Compound & Case & Theory & Remark & Result \\
\hline
a-SiCN:H with 39 at.% H (modeled as Si$_{36}$N$_{22}$C$_{28}$H$_{54}$) & reaction Si-C + HF → Si-F + H-C of one molecule with one Si-C bond, at one 1.87 Å bond picked for a low transition state, with the attacked Si bonded to 4 C, and the leaving C to 1 H and 3 Si at angles of 85°, 104° and 123° to the bond, in the product & r2SCAN+rVV10 & the glass is a bond-switching model & partial charge of the attacked silicon from Bader analysis 2.90 e; q$_{Bader}$(leaving C) -1.43 e; partial charge (Bader) on the molecule's F -0.88 e; QTAIM charge of the transferred H atom 0.05 e \\
methylated silica glass (SiCOH) with three Si atoms for every two methyl groups (simulation cell Si$_{27}$C$_{18}$O$_{45}$H$_{54}$) & reaction Si-O + H2 → Si-H + H-O of one molecule with one Si-O bond, at one 1.63 Å bond picked for a low transition state, with the attacked Si bonded to 3 O and 1 C, and the leaving O to 2 Si at an angle of 134° to the bond, before the molecule comes & r2SCAN+rVV10 & the glass is a bond-switching model & partial charge of the attacked silicon from Bader analysis 3.14 e; q$_{Bader}$(leaving O) -1.64 e \\
hydrogenated amorphous silicon carbide (a-SiC:H, 42 at.% H, Si$_{40}$C$_{44}$H$_{60}$ cell) & reaction Si-H + HCl → Si-Cl + H2 of one molecule with one Si-H bond, at one 1.51 Å bond picked as typical, with the attacked Si bonded to 1 H and 3 C, and the leaving H to 1 Si, with the molecule beside it, before it reacts & r2SCAN+rVV10 & the glass is a bond-switching model & partial charge of the attacked silicon from Bader analysis 2.76 e; q$_{Bader}$(leaving H) -0.67 e; partial charge (Bader) on the molecule's Cl -0.42 e; QTAIM charge of the transferred H atom 0.33 e \\
amorphous SiOCN with 11 at.% H (Si$_{40}$O$_{40}$N$_{18}$C$_{10}$H$_{14}$ model) & reaction Si-N + H2 → Si-H + H-N of one molecule with one Si-N bond, at one 1.75 Å bond picked for a low product, with the attacked Si bonded to 2 O and 2 N, and the leaving N to 3 Si at angles of 125° and 126° to the bond, at the transition state & r2SCAN+rVV10 & the glass is a bond-switching model & partial charge of the attacked silicon from Bader analysis 3.14 e; q$_{Bader}$(leaving N) -2.09 e; Bader charge q of the attacking H from the incoming molecule -0.57 e; QTAIM charge of the transferred H atom 0.37 e \\